Relaxed structures from a DFT study of interstitial H near the interface of SiO2 on Si(111)

They can include metastable forms and reference structures, such as a clean host or a free molecule. Learned potentials proposed many of the starting structures, and made any amorphous part.

A periodic cell (H7O85Si182, net moment 1 μB), relaxed in HSE06:
274
Lattice="11.5491 0 0 0 13.3358 0 -0.2515 0.7446 30.4363" pbc="T T T"
Si 9.542 3.623 0.559
Si 7.607 0.211 0.656
Si 11.442 0.286 0.699
Si 0.025 6.905 0.734
Si 3.752 6.935 0.736
Si 1.848 10.284 0.733
Si 5.6 10.339 0.694
Si 9.584 10.264 0.677
Si 3.777 0.397 0.794
Si 1.955 3.458 0.751
Si 5.673 3.603 0.834
Si 7.615 6.859 0.852
Si 7.646 2.469 1.405
Si 11.457 2.511 1.446
Si 7.586 9.174 1.353
Si 1.848 12.526 1.448
Si 1.892 5.725 1.486
Si 9.608 5.807 1.485
Si 11.488 9.142 1.493
Si 3.748 9.156 1.523
Si 5.67 12.528 1.509
Si 9.539 12.478 1.475
Si 5.657 5.823 1.583
Si 3.818 2.507 1.763
Si 7.644 2.478 3.791
Si 11.468 2.499 3.821
Si 1.868 5.781 3.848
Si 9.584 5.807 3.84
Si 11.473 9.146 3.841
Si 7.614 9.164 3.752
Si 1.845 12.504 3.819
Si 9.544 12.486 3.829
Si 5.682 5.828 3.913
Si 3.771 9.156 3.866
Si 5.688 12.503 3.861
Si 3.788 2.493 4.05
Si 9.552 1.374 4.613
Si 7.638 4.704 4.6
Si 11.486 4.701 4.649
Si 1.845 8.021 4.611
Si 9.53 8.047 4.595
Si 5.709 8.065 4.631
Si 3.758 11.387 4.635
Si 7.617 11.368 4.601
Si 11.472 11.378 4.609
Si 1.82 1.369 4.664
Si 5.74 1.371 4.675
Si 3.774 4.727 4.724
Si 1.829 1.366 7.018
Si 5.725 1.367 7.016
Si 9.55 1.374 6.973
Si 3.777 4.721 7.048
Si 7.638 4.713 6.959
Si 11.483 4.709 6.996
Si 1.85 8.033 6.963
Si 9.541 8.047 6.967
Si 5.711 8.059 6.986
Si 3.767 11.383 6.994
Si 7.627 11.366 6.962
Si 11.469 11.376 6.965
Si 1.834 10.254 7.749
Si 7.64 0.243 7.767
Si 11.452 0.249 7.785
Si 3.775 0.269 7.786
Si 1.847 3.595 7.788
Si 5.721 3.602 7.759
Si 9.55 3.598 7.753
Si 7.623 6.933 7.771
Si 11.472 6.939 7.758
Si 3.779 6.951 7.771
Si 5.7 10.277 7.772
Si 9.549 10.268 7.768
Si 1.854 3.602 10.132
Si 5.727 3.604 10.1
Si 9.552 3.605 10.101
Si -0.064 6.94 10.117
Si 3.78 6.94 10.113
Si 7.624 6.937 10.135
Si 1.829 10.247 10.101
Si 5.703 10.274 10.128
Si 9.554 10.275 10.137
Si 7.629 13.577 10.114
Si 11.451 13.582 10.14
Si 3.776 0.269 10.151
Si -0.085 2.482 10.873
Si 3.8 2.518 10.89
Si 7.64 2.464 10.866
Si 1.863 5.826 10.91
Si 5.688 5.815 10.904
Si 9.562 5.831 10.887
Si -0.09 9.148 10.945
Si 3.764 9.161 10.876
Si 7.632 9.169 10.917
Si 1.836 12.461 10.882
Si 5.705 12.487 10.932
Si 9.524 12.492 10.971
Si -0.032 2.497 13.207
Si 7.615 2.471 13.204
Si 3.821 2.554 13.235
Si 9.579 5.818 13.233
Si 3.759 9.162 13.214
Si 1.829 12.441 13.226
Si 1.878 5.839 13.269
Si 5.679 5.814 13.259
Si -0.11 9.146 13.321
Si 7.644 9.174 13.277
Si 5.697 12.486 13.296
Si 9.49 12.517 13.345
Si 1.905 1.363 13.835
Si 7.637 4.7 13.917
Si 5.69 8.057 13.941
Si 5.705 1.394 14.025
Si -0.037 4.705 14.013
Si 3.763 11.357 14.022
Si 9.51 8.006 14.128
Si 1.864 8.052 14.051
Si 11.418 11.392 14.071
Si 9.581 1.576 14.206
Si 3.766 4.742 14.178
Si 7.585 11.365 14.19
H 9.523 3.102 14.806
Si 1.928 1.334 16.118
Si 7.701 4.628 16.23
Si 5.692 8.023 16.255
Si 5.715 1.404 16.368
Si -0.02 4.686 16.359
Si 1.877 8.019 16.404
Si 3.737 11.33 16.365
Si 11.373 11.343 16.426
Si 9.475 7.93 16.522
Si 9.611 1.355 16.596
Si 3.774 4.726 16.621
Si 7.539 11.314 16.608
Si 3.796 13.57 17.024
Si 1.819 3.44 17.145
Si 7.449 6.764 17.141
Si 1.766 10.257 17.09
Si 0.089 13.589 17.083
Si 5.803 3.636 17.153
Si 9.62 3.647 17.247
Si -0.045 6.904 17.166
Si 7.59 13.615 17.195
Si 3.852 7.04 17.304
Si 5.553 10.135 17.267
Si 9.482 10.148 17.307
H 3.743 13.606 18.503
O 1.536 2.98 18.721
O 6.915 6.453 18.694
O 1.655 10.307 18.721
O 0.591 13.763 18.652
O 7.389 0.505 18.817
O 6.141 3.87 18.76
O 9.738 3.938 18.875
O 4.139 7.438 18.904
O 5.247 9.839 18.881
O 9.534 9.944 18.954
Si 1.22 1.622 19.546
Si 0.168 6.822 19.5
Si 6.564 5.167 19.645
Si 4.542 8.721 19.85
H 1.208 5.84 19.881
O 10.258 6.287 20.055
O 0.61 8.286 20.096
Si 1.621 9.561 20.143
O 7.987 11.672 20.11
Si 9.525 4.837 20.213
Si 8.025 13.278 20.174
O 2.564 1.102 20.271
O 9.535 13.805 20.333
Si 8.904 10.373 20.378
O 7.932 4.912 20.462
O 3.146 9.189 20.515
O 0.138 1.896 20.707
O 5.317 5.37 20.671
O 5.534 8.49 21.132
O 7.985 9.238 21.056
O 1.123 10.646 21.219
Si 10.642 0.894 21.423
O 10.063 10.702 21.428
O 7.214 13.798 21.432
O 10.138 4.165 21.528
O 4.78 1.393 21.56
Si 3.183 1.468 21.706
O -0.161 12.894 21.928
Si -0.114 11.284 22.014
O 2.727 2.961 22.142
Si 6.712 9.153 22.051
Si 5.195 5.503 22.279
Si 6.037 0.873 22.413
O 10.026 1.78 22.637
O 1.395 6.819 22.59
O 6.305 10.613 22.616
O 6.639 6.087 22.678
O 3.945 6.43 22.762
O 2.654 13.778 22.849
Si 10.436 3.343 22.868
H 0.616 7.232 22.96
O 5.13 4.096 23.071
O 0.428 3.428 23.243
O 5.577 12.968 23.305
O 6.601 1.996 23.408
O 7.111 8.395 23.445
Si 1.99 3.386 23.526
O 0.016 10.838 23.546
Si 2.556 6.338 23.613
Si 6.039 11.556 23.894
Si 7.032 6.884 24.01
O 9.693 4.002 24.126
O 2.446 4.806 24.076
Si 5.994 3.274 24.155
Si 2.272 0.704 24.408
O 8.43 6.319 24.628
O 2.345 2.293 24.66
O 0.755 13.594 24.673
O 7.224 4.059 24.81
O 4.818 11.043 24.81
O 7.33 11.746 24.866
H 9.86 13.105 24.888
O 2.37 7.147 25.013
Si 0.719 10.58 24.963
O 2.298 10.877 24.956
Si 8.648 4.755 25.065
O 5.808 6.621 25.058
O 0.581 9.02 25.298
O 5.02 2.866 25.374
O 3.308 13.244 25.355
Si 3.545 11.661 25.588
Si 11.114 13.064 25.634
O 0.005 11.547 26.041
Si 1.469 7.935 26.095
Si 7.533 11.977 26.459
O 9.098 4.647 26.614
Si 5.737 6.276 26.643
O 7.51 13.542 26.847
Si 5.09 3.264 26.938
O 8.934 11.303 26.91
O 5.798 4.717 27.043
O 0.342 7.133 26.964
O 10.975 13.966 26.954
O 7.04 7.037 27.169
O 2.468 8.586 27.191
O 3.759 11.45 27.18
O 4.367 6.809 27.273
O 6.359 11.257 27.269
O 3.638 3.329 27.613
O 5.92 2.137 27.727
O 8.487 2.411 27.805
O 10.935 3.149 27.805
O 10.629 9.376 27.796
O 1.573 1.783 27.931
Si 9.424 3.707 27.893
Si 7.302 1.355 27.963
Si -0.023 1.661 28.048
Si 3.758 8.086 28.026
O 4.882 9.234 28.036
Si 5.012 10.838 28.008
O 9.47 7.055 28.094
Si 10.907 7.791 28.077
Si 9.311 10.276 28.096
Si 7.975 7.632 28.302
O 8.073 9.241 28.259
Si 2.691 2.642 28.711
O 9.225 4.425 29.336
O 7.314 0.747 29.455
O 11.1 1.084 29.494
O 0.005 7.621 29.539
O 3.38 7.686 29.532
O 9.475 11.101 29.469
O 5.069 11.356 29.526
O 3.51 1.583 29.634
O 1.986 3.818 29.596
O 7.289 7.227 29.688
H 1.611 10.991 29.678
H 5.262 4.364 29.79

A periodic cell (H13O170Si364, charge +1), relaxed in HSE06:
547
Lattice="11.5491 13.3358 0 -11.5491 13.3358 0 -0.2515 0.7446 30.4363" pbc="T T T"
Si -2.005 3.618 0.563
Si -2.007 16.955 0.564
Si -0.109 0.282 0.703
Si 0.024 6.901 0.738
Si 3.752 6.934 0.743
Si -5.949 10.335 0.695
Si -1.967 10.26 0.68
Si 1.848 10.278 0.736
Si 5.6 10.335 0.697
Si -3.943 13.544 0.659
Si 7.607 13.543 0.661
Si -0.109 13.62 0.703
Si 0.024 20.237 0.738
Si 3.754 20.269 0.743
Si -1.967 23.595 0.681
Si 1.848 23.614 0.736
Si 1.956 3.454 0.751
Si -7.772 13.729 0.794
Si 3.776 13.73 0.794
Si 1.956 16.791 0.753
Si -5.874 16.936 0.836
Si 5.676 16.935 0.836
Si -3.933 6.855 0.857
Si -3.933 20.192 0.859
Si -0.088 2.506 1.448
Si -3.962 9.17 1.357
Si 7.587 9.17 1.359
Si -9.699 12.522 1.448
Si 1.849 12.522 1.447
Si -3.9 15.802 1.407
Si -0.089 15.844 1.448
Si 7.65 15.801 1.406
Si 1.895 5.721 1.487
Si -1.939 5.802 1.486
Si -0.06 9.138 1.495
Si -7.798 9.154 1.526
Si 3.75 9.154 1.529
Si -5.877 12.525 1.509
Si -2.009 12.475 1.477
Si 5.671 12.525 1.51
Si 9.541 12.473 1.478
Si -1.939 19.139 1.488
Si 1.895 19.058 1.488
Si -0.059 22.474 1.497
Si -5.888 19.155 1.587
Si 5.662 19.154 1.588
Si -7.728 15.839 1.763
Si 3.822 15.839 1.763
Si -0.078 2.492 3.823
Si -1.964 5.798 3.84
Si 1.87 5.773 3.85
Si -0.074 9.139 3.844
Si -3.934 9.157 3.757
Si 7.615 9.158 3.758
Si -9.703 12.497 3.819
Si -2.004 12.479 3.831
Si 1.847 12.497 3.818
Si 9.546 12.479 3.833
Si -3.903 15.807 3.793
Si -0.078 15.829 3.823
Si 7.646 15.805 3.792
Si -1.964 19.136 3.842
Si -0.074 22.476 3.845
Si -7.776 9.15 3.87
Si 3.772 9.15 3.872
Si -5.86 12.496 3.861
Si 5.689 12.496 3.862
Si 1.871 19.11 3.851
Si -5.866 19.157 3.916
Si 5.684 19.156 3.917
Si -7.759 15.822 4.05
Si 3.791 15.822 4.051
Si -3.908 4.695 4.6
Si -0.059 4.693 4.649
Si -2.014 8.037 4.592
Si 1.85 8.013 4.613
Si -5.836 8.058 4.633
Si 5.713 8.058 4.634
Si -7.788 11.382 4.636
Si -3.929 11.362 4.603
Si -0.073 11.372 4.608
Si 3.761 11.382 4.636
Si 7.621 11.363 4.605
Si -1.992 14.703 4.612
Si 9.557 14.703 4.614
Si -3.908 18.033 4.601
Si -0.059 18.031 4.649
Si -2.015 21.375 4.595
Si 1.851 21.35 4.613
Si -0.073 24.708 4.61
Si 3.777 4.72 4.728
Si -9.724 14.698 4.664
Si -5.805 14.701 4.674
Si 1.826 14.699 4.662
Si 5.745 14.7 4.675
Si 3.778 18.056 4.727
Si -3.909 4.702 6.959
Si -0.064 4.698 6.996
Si -2.005 8.032 6.962
Si 1.853 8.023 6.965
Si -5.836 8.051 6.988
Si 5.712 8.052 6.989
Si -7.781 11.375 6.994
Si -3.921 11.358 6.964
Si -0.077 11.369 6.965
Si 3.769 11.375 6.994
Si 7.629 11.36 6.966
Si -9.717 14.693 7.018
Si -5.823 14.695 7.015
Si -1.996 14.702 6.972
Si 1.834 14.694 7.016
Si 5.728 14.694 7.017
Si 9.553 14.702 6.974
Si -3.91 18.041 6.959
Si -0.063 18.037 6.996
Si -2.005 21.374 6.966
Si 1.854 21.362 6.966
Si -0.077 24.706 6.967
Si 3.778 4.712 7.052
Si 3.782 18.048 7.051
Si 1.839 10.246 7.747
Si 1.838 23.583 7.749
Si -0.092 0.243 7.788
Si -1.995 3.59 7.753
Si 1.85 3.585 7.79
Si -3.922 6.922 7.768
Si -0.071 6.927 7.757
Si 3.783 6.941 7.775
Si -5.846 10.27 7.772
Si -1.995 10.252 7.754
Si 5.704 10.271 7.772
Si -7.77 13.597 7.785
Si -3.906 13.574 7.766
Si -0.09 13.58 7.783
Si 3.781 13.597 7.784
Si 7.645 13.574 7.772
Si -5.824 16.929 7.759
Si -1.995 16.927 7.75
Si 1.851 16.923 7.786
Si 5.727 16.928 7.762
Si -3.922 20.261 7.769
Si -0.071 20.268 7.755
Si 3.784 20.278 7.775
Si -1.995 23.594 7.764
Si -1.995 3.595 10.101
Si 1.852 3.588 10.135
Si -3.923 6.923 10.132
Si -0.059 6.925 10.115
Si 3.781 6.929 10.119
Si -1.992 10.247 10.117
Si 1.831 10.236 10.099
Si -5.845 10.264 10.128
Si 5.705 10.268 10.128
Si -3.918 13.572 10.114
Si -0.093 13.576 10.139
Si 3.781 13.597 10.148
Si 7.635 13.574 10.121
Si 11.452 13.578 10.144
Si -5.821 16.929 10.101
Si -1.995 16.934 10.098
Si 1.858 16.929 10.13
Si 5.735 16.926 10.104
Si -3.925 20.267 10.133
Si -0.058 20.271 10.114
Si 3.787 20.266 10.118
Si -1.992 23.6 10.13
Si 1.832 23.576 10.102
Si -7.772 13.597 10.15
Si -0.086 2.478 10.887
Si -1.981 5.821 10.884
Si 1.869 5.81 10.913
Si -0.083 9.131 10.937
Si -7.782 9.153 10.877
Si -3.915 9.152 10.908
Si 3.77 9.153 10.875
Si -9.71 12.456 10.882
Si -5.84 12.481 10.928
Si -2.018 12.46 10.93
Si 1.843 12.453 10.875
Si 5.712 12.482 10.931
Si -7.746 15.846 10.889
Si -3.903 15.798 10.872
Si -0.082 15.817 10.874
Si 3.805 15.846 10.886
Si 7.651 15.796 10.885
Si -5.854 19.14 10.905
Si 5.696 19.135 10.907
Si -1.981 19.163 10.875
Si 1.868 19.153 10.906
Si -3.913 22.497 10.913
Si -0.085 22.476 10.943
Si 9.531 12.474 10.962
Si -0.082 2.481 13.228
Si -1.964 5.824 13.23
Si 3.762 9.148 13.212
Si -9.72 12.441 13.226
Si 1.837 12.432 13.217
Si -3.908 15.794 13.218
Si -0.058 15.824 13.216
Si 7.666 15.793 13.231
Si -7.735 15.875 13.235
Si 3.825 15.875 13.232
Si -1.963 19.178 13.22
Si 3.76 22.484 13.216
Si 1.882 5.807 13.275
Si -3.911 9.148 13.267
Si -0.098 9.114 13.313
Si -2.045 12.441 13.296
Si -5.846 12.48 13.291
Si 5.709 12.485 13.295
Si 9.505 12.485 13.334
Si -5.866 19.13 13.264
Si 5.691 19.122 13.265
Si 1.888 19.156 13.266
Si -3.911 22.505 13.274
Si -0.097 22.469 13.32
Si -9.662 14.702 13.841
Si 1.899 14.694 13.829
Si -3.882 4.689 13.933
Si -5.858 8.033 13.941
Si 5.698 8.043 13.941
Si -3.878 18.034 13.905
Si -0.05 4.697 14.024
Si 1.872 8.025 14.049
Si -7.782 11.354 14.015
Si -0.109 11.355 14.049
Si 3.774 11.353 14.017
Si -5.839 14.73 14.022
Si -1.973 14.701 14.008
Si 5.723 14.736 14.022
Si -0.049 18.048 14.001
Si -2.035 8.003 14.131
Si 9.575 14.72 14.117
Si -2.035 21.354 14.126
Si 1.864 21.371 14.058
Si -0.118 24.707 14.07
Si -3.965 11.336 14.165
Si 7.592 11.355 14.184
Si -7.773 18.057 14.192
Si 3.772 18.059 14.183
Si -9.622 14.68 16.122
Si 1.951 14.679 16.111
Si -3.927 18.048 16.216
Si 7.695 17.988 16.246
Si -5.869 8.015 16.255
Si 5.672 8.062 16.256
Si -1.942 14.38 16.342
Si 0.062 18.099 16.346
Si -0.017 4.707 16.37
Si 1.883 8.013 16.402
Si -7.806 11.346 16.357
Si -0.165 11.303 16.404
Si 3.736 11.346 16.361
Si -5.84 14.749 16.367
Si 5.723 14.749 16.364
Si 1.882 21.391 16.415
Si -0.179 24.702 16.427
Si -2.074 7.928 16.527
Si 9.605 14.746 16.508
Si -2.075 21.294 16.52
Si -4.02 11.262 16.581
Si 7.544 11.336 16.601
Si -7.773 18.064 16.645
Si 3.779 18.069 16.631
Si -7.755 13.582 17.032
Si 3.813 13.582 17.029
Si 1.786 10.247 17.088
Si 0.148 13.544 17.05
Si -11.482 13.626 17.065
H -2.001 15.778 17.13
Si 1.773 23.633 17.096
Si 1.816 3.446 17.157
Si -1.929 3.68 17.241
Si -4.104 6.78 17.157
Si -0.037 6.918 17.177
Si -4 13.549 17.151
Si 7.615 13.643 17.172
Si 1.838 16.772 17.159
Si -5.746 16.972 17.197
Si 5.807 16.976 17.163
Si -4.117 20.173 17.158
Si -0.038 20.3 17.206
Si 3.857 7.051 17.317
Si -6.009 10.123 17.259
Si -2.062 10.141 17.311
Si 5.554 10.17 17.275
Si -1.932 17.4 17.27
Si 3.843 20.386 17.32
Si -2.065 23.508 17.31
H -7.8 13.615 18.512
H 3.738 13.622 18.507
O -11.007 13.797 18.642
O 0.527 13.792 18.633
O 1.521 2.994 18.731
O -4.647 6.466 18.705
O 1.651 10.309 18.715
O 1.516 16.321 18.724
O -4.631 19.819 18.706
O 1.687 23.693 18.726
O -4.079 13.855 18.759
O 7.422 13.855 18.793
O -5.355 17.228 18.787
O 6.139 17.215 18.768
O -1.817 3.924 18.875
O 4.141 7.46 18.912
O -6.292 9.843 18.876
O 5.239 9.865 18.884
O -1.804 17.502 18.883
O 4.126 20.791 18.918
O -2.01 9.962 18.956
O -2.018 23.278 18.951
Si 0.171 6.834 19.51
Si 1.187 14.962 19.547
Si -10.358 14.97 19.552
Si 0.17 20.23 19.555
Si -4.984 18.545 19.673
Si 6.56 18.511 19.656
H 1.215 5.857 19.893
Si -6.998 8.736 19.858
Si 4.539 8.747 19.858
H 1.187 19.222 19.924
O -1.292 6.287 20.039
O 0.604 8.302 20.106
Si 1.613 9.578 20.147
O -3.583 11.678 20.092
O 7.993 11.679 20.097
O 0.636 21.692 20.113
Si -2.023 4.836 20.21
Si -3.521 13.283 20.151
Si 8.026 13.286 20.163
O -1.294 19.754 20.156
Si 1.651 22.964 20.156
O -2.012 13.791 20.346
O 9.531 13.811 20.346
O -9.015 14.432 20.266
O 2.523 14.418 20.266
Si -2.029 18.309 20.294
Si -2.65 10.391 20.379
Si -2.639 23.719 20.379
O -3.615 4.919 20.46
O 3.14 9.211 20.52
O -3.622 18.33 20.516
O 3.169 22.571 20.528
O 0.122 1.909 20.721
O 0.106 15.251 20.7
O -6.245 18.727 20.676
O 5.313 18.71 20.679
O -6.002 8.496 21.131
O 5.535 8.515 21.133
O -3.553 9.248 21.06
O -3.557 22.589 21.067
O 1.109 10.678 21.204
O 1.149 24.051 21.223
O -1.498 10.749 21.427
O -4.371 13.836 21.364
O 7.186 13.8 21.403
Si -0.923 14.245 21.439
Si 10.625 14.246 21.443
O -1.465 24.049 21.412
O -1.405 4.177 21.526
O -6.796 14.731 21.544
O 4.755 14.716 21.538
O -1.395 17.549 21.539
Si -8.391 14.802 21.702
Si 3.161 14.793 21.698
Si -0.118 11.31 22.021
O -0.161 12.924 21.954
Si -0.109 24.644 22.025
O -0.18 26.253 21.962
Si -4.828 9.161 22.056
Si 6.714 9.174 22.058
O -8.841 16.298 22.135
O 2.709 16.291 22.121
Si -6.375 18.858 22.29
Si 5.185 18.851 22.289
Si -5.525 14.225 22.384
Si 6.021 14.217 22.394
O 1.368 6.829 22.602
O -5.233 10.623 22.612
O 6.309 10.637 22.613
O 9.998 15.137 22.645
O -1.56 15.15 22.625
O 1.38 20.193 22.605
O -4.917 6.096 22.685
O -4.933 19.448 22.687
O 3.921 6.448 22.76
O -8.909 13.778 22.849
O 2.64 13.774 22.848
O 3.934 19.784 22.758
Si -1.122 3.358 22.874
Si -1.12 16.702 22.878
H 0.589 7.233 22.985
H 0.63 20.643 22.996
O -6.437 17.449 23.075
O 5.107 17.449 23.086
O 0.421 16.74 23.247
O 0.419 3.422 23.252
O -5.951 12.98 23.283
O 5.577 12.987 23.308
O -4.435 8.401 23.449
O -4.954 15.354 23.367
O 6.589 15.355 23.368
Si 1.982 3.389 23.525
O 0.019 10.841 23.543
Si 1.988 16.722 23.514
O -4.446 21.749 23.453
O 0.018 24.165 23.546
Si 2.536 6.346 23.617
Si 2.547 19.69 23.612
Si -5.503 11.57 23.888
Si 6.038 11.574 23.896
Si -4.525 6.893 24.018
O 2.428 18.151 24.047
Si -4.535 20.24 24.021
O -1.857 4.031 24.126
O 2.435 4.811 24.069
Si -5.561 16.616 24.144
O -1.855 17.373 24.129
Si 5.988 16.615 24.15
Si -9.281 14.043 24.412
Si 2.272 14.046 24.411
O -3.13 6.329 24.641
O 2.361 15.637 24.648
O -3.137 19.67 24.636
O -10.796 13.599 24.684
O 0.752 13.614 24.684
O -9.202 15.633 24.657
O -6.73 11.061 24.796
O 4.816 11.055 24.805
O -4.327 17.4 24.795
O 7.222 17.397 24.801
O -4.216 11.756 24.864
O 7.33 11.756 24.868
H -1.689 13.113 24.886
H 9.859 13.102 24.89
O 2.361 7.148 25.02
Si 0.718 10.585 24.964
O 2.297 10.883 24.955
O 2.372 20.477 25.024
Si 0.722 23.915 24.965
O 2.3 24.216 24.954
Si -2.909 4.765 25.072
Si -2.913 18.107 25.072
O -5.758 19.974 25.067
O 5.797 19.967 25.062
O 0.578 9.025 25.299
O 0.587 22.352 25.296
O -8.239 13.249 25.353
O 3.307 13.249 25.356
O -6.522 16.187 25.365
O 5.029 16.185 25.373
Si -8.002 11.666 25.585
Si 3.544 11.666 25.589
Si -0.437 13.071 25.639
Si -0.437 26.397 25.641
O 0.004 11.554 26.039
O 0.006 24.88 26.042
Si 1.461 7.939 26.102
Si 1.468 21.269 26.103
Si -4.014 11.979 26.459
Si 7.533 11.979 26.462
O -2.46 4.645 26.62
O -2.465 17.986 26.619
Si -5.825 19.611 26.649
Si 5.729 19.611 26.646
O -4.037 13.543 26.85
O -2.615 11.302 26.911
O 8.933 11.303 26.913
O 7.509 13.544 26.852
Si -6.464 16.59 26.929
Si 5.089 16.592 26.936
O 0.334 7.135 26.965
O -0.583 13.967 26.961
O 10.969 13.959 26.962
O -5.762 18.047 27.027
O 5.791 18.049 27.032
O 0.338 20.468 26.966
O -4.515 7.031 27.175
O 2.461 8.588 27.197
O -7.786 11.45 27.175
O 3.759 11.452 27.18
O -4.517 20.36 27.179
O 2.464 21.922 27.199
O 4.356 6.802 27.286
O -5.19 11.255 27.264
O 6.358 11.257 27.269
O 4.36 20.139 27.281
O -7.916 16.652 27.602
O 3.636 16.656 27.607
O -5.632 15.469 27.724
O 5.92 15.472 27.735
O -0.615 3.147 27.804
O -0.924 9.374 27.801
O -3.067 15.749 27.808
O 8.486 15.745 27.813
O -0.619 16.489 27.803
O -0.924 22.708 27.797
Si -2.127 3.705 27.897
O -9.98 15.111 27.937
O 1.567 15.12 27.933
Si -2.131 17.045 27.896
Si 3.752 8.087 28.032
O -6.667 9.232 28.031
O 4.879 9.232 28.028
Si -6.536 10.836 28.006
Si 5.011 10.836 28.008
Si -4.249 14.691 27.965
Si 7.301 14.69 27.969
Si 3.756 21.421 28.032
Si -0.028 1.658 28.053
O -2.084 7.053 28.1
Si -0.648 7.789 28.082
Si -2.242 10.273 28.098
Si -0.029 15.001 28.052
O -2.083 20.387 28.097
Si -0.646 21.124 28.081
Si -2.242 23.607 28.097
Si -3.579 7.63 28.305
O -3.481 9.239 28.259
Si -3.578 20.964 28.305
O -3.481 22.573 28.254
Si -8.858 15.971 28.71
Si 2.691 15.975 28.711
O -2.321 4.422 29.341
O -2.326 17.76 29.341
O -0.456 1.084 29.499
O 0.003 7.617 29.542
O 3.378 7.695 29.54
O -2.079 11.097 29.473
O -6.479 11.349 29.525
O 5.067 11.346 29.528
O -4.238 14.083 29.458
O 7.313 14.078 29.46
O -0.455 14.426 29.499
O 0.002 20.953 29.542
O 3.383 21.025 29.539
O -2.078 24.428 29.474
O 1.993 3.814 29.596
O -8.037 14.914 29.634
O 3.508 14.914 29.634
O 1.992 17.152 29.598
O -4.264 7.227 29.693
H 1.614 10.983 29.682
O -4.26 20.563 29.694
H 1.612 24.318 29.682
H -6.284 17.694 29.793
H 5.265 17.695 29.793
